Simulation summary

With r²SCAN, we obtain for YInZrO5 in Cc a calculated bandgap energy of 3.6 eV.
With PBE, we obtain for Sr3AsCl3 in Pm-3m a calculated bandgap energy of 1.7 eV.